[r²SCAN] amorphous InGaZnO4, O atom (bonded to 1 In, 1 Ga and 1 Zn; 3.54 Å from the defect) at interstitial H (charge +1; as a hydroxyl; nearest metals Ga at 2.5 Å, Zn at 2.5 Å, Zn at 2.7 Å, Ga at 2.8 Å and Ga at 3.0 Å) (remark: not checked against measurements; a learned potential made the glass; includes a lasting rearrangement of the glass; without the cell's charged background, about 0.2 eV higher per unit of positive charge; with the core hole its sign may differ): initial-state O 1s binding-energy shift (relative to its element's mean in the defect-free film) = 0.17 eV, initial-state O 1s binding-energy shift (relative to the same atom without the defect) = -0.01 eV